First-principles data

When rhombohedral Mn2Ti3Nb(PO4)6 (R3, No. 146) is calculated with r²SCAN+U, the occupation n_3p per P atom is 1.0, the mean energy of the filled phosphorus 3p states measured from the valence band edge is -7.73 eV, the occupation n_2p per O atom is 5.0 and the mean energy of the filled oxygen 2p states measured from the valence band edge is -5.54 eV.
When monoclinic YCuGa (C2/m, No. 12) is calculated with r²SCAN, the occupation n_4p per Ga atom is 2.6 and the DOS-weighted average of E − EF over occupied Ga 4p states is -2.32 eV.
We ran r²SCAN on orthorhombic LaAgAs2 (Fmm2, No. 42) and found that its occupation n_5d per La atom is 2.1, its occupation n_4f per La atom is 0.2, its DOS-weighted average of E − EF over occupied La 4f states is -1.49 eV, its occupation n_4d per Ag atom is 9.8, its DOS-weighted average of E − EF over occupied Ag 4d states is -4.56 eV and its occupation n_4s per As atom is 1.6.
When hexagonal Sc3PtCu2In3 (P-62m, No. 189) is calculated with r²SCAN, the occupation n_5s per In atom is 1.2, the DOS-weighted average of E − EF over occupied In 5s states is -6.04 eV, the occupation n_5p per In atom is 2.6 and the DOS-weighted average of E − EF over occupied In 5p states is -2.69 eV.
When orthorhombic C2H2Cs2N10 (P212121, No. 19) is calculated with r²SCAN+rVV10, the occupation n_1s per H atom is 0.5 and the mean energy of the filled hydrogen 1s states measured from the valence band edge is -7.67 eV.
We ran r²SCAN on tetragonal CuPdOSe (P4/nmm, No. 129) and found that its occupation n_3d per Cu atom is 9.7, its DOS-weighted average of E − EF over occupied Cu 3d states is -2.03 eV, its occupation n_4d per Pd atom is 9.3, its DOS-weighted average of E − EF over occupied Pd 4d states is -3.13 eV, its occupation n_2p per O atom is 4.8 and its DOS-weighted average of E − EF over occupied O 2p states is -4.14 eV.
We ran r²SCAN+U on CsAcCoO4 (P21/m) and found that its occupation n_5p per Cs atom is 5.9, its mean energy of the filled cesium 5p states measured from the valence band edge is -7.11 eV, its occupation n_3d per Co atom is 6.7, its mean energy of the filled cobalt 3d states measured from the valence band edge is -4.83 eV, its occupation n_6d per Ac atom is 1.1 and its mean energy of the filled actinium 6d states measured from the valence band edge is -2.43 eV.
When orthorhombic Ba3CaSn3 (Cmcm, No. 63) is calculated with r²SCAN, the occupation n_5p per Ba atom is 6.0, the DOS-weighted average of E − EF over occupied Ba 5p states is -14.16 eV, the occupation n_5s per Sn atom is 1.7, the DOS-weighted average of E − EF over occupied Sn 5s states is -6.83 eV, the occupation n_5p per Sn atom is 3.8 and the DOS-weighted average of E − EF over occupied Sn 5p states is -1.47 eV.
When monoclinic Sc8Ni2In (C2/m, No. 12) is calculated with r²SCAN, the occupation n_5p per In atom is 3.1 and the DOS-weighted average of E − EF over occupied In 5p states is -1.88 eV.
When hexagonal CaLa5In3 (P-62m, No. 189) is calculated with r²SCAN, the occupation n_5p per In atom is 2.4 and the DOS-weighted average of E − EF over occupied In 5p states is -1.14 eV.
We ran r²SCAN+U on monoclinic RaMn(PO4)2 (C2/m, No. 12) and found that its occupation n_3d per Mn atom is 4.7, its mean energy of the filled manganese 3d states measured from the valence band edge is -4.20 eV, its occupation n_3p per P atom is 1.0, its mean energy of the filled phosphorus 3p states measured from the valence band edge is -4.96 eV, its occupation n_2p per O atom is 5.0 and its mean energy of the filled oxygen 2p states measured from the valence band edge is -2.78 eV.
When monoclinic SnSbTe4 (C2/m, No. 12) is calculated with r²SCAN+rVV10, the occupation n_5s per Sn atom is 1.6, the DOS-weighted average of E − EF over occupied Sn 5s states is -7.13 eV, the occupation n_5p per Sn atom is 2.3, the occupation n_5s per Sb atom is 1.8, the DOS-weighted average of E − EF over occupied Sb 5s states is -9.13 eV and the occupation n_5p per Sb atom is 2.9.
When triclinic Ba2Mg7H18 (P-1, No. 2) is calculated with r²SCAN, the occupation n_5p per Ba atom is 6.0, the mean energy of the filled barium 5p states measured from the valence band edge is -11.44 eV, the occupation n_1s per H atom is 1.7 and the mean energy of the filled hydrogen 1s states measured from the valence band edge is -1.77 eV.
We ran r²SCAN+rVV10 on tetragonal TlIn2Br2Cl (I4/mmm, No. 139) and found that its occupation n_4p per Br atom is 5.3, its mean energy of the filled bromine 4p states measured from the valence band edge is -3.32 eV, its occupation n_3p per Cl atom is 5.4 and its mean energy of the filled chlorine 3p states measured from the valence band edge is -3.49 eV.
When orthorhombic SrCoGe2 (Cmcm, No. 63) is calculated with r²SCAN, the occupation n_3d per Co atom is 8.1, the DOS-weighted average of E − EF over occupied Co 3d states is -1.53 eV, the occupation n_4s per Ge atom is 1.5, the DOS-weighted average of E − EF over occupied Ge 4s states is -8.60 eV, the occupation n_4p per Ge atom is 3.1 and the DOS-weighted average of E − EF over occupied Ge 4p states is -3.14 eV.
We ran r²SCAN on orthorhombic CaAgIn (Imm2, No. 44) and found that its occupation n_4d per Ag atom is 9.8, its DOS-weighted average of E − EF over occupied Ag 4d states is -4.94 eV, its occupation n_5s per In atom is 1.5, its DOS-weighted average of E − EF over occupied In 5s states is -5.50 eV, its occupation n_5p per In atom is 3.0 and its DOS-weighted average of E − EF over occupied In 5p states is -1.83 eV.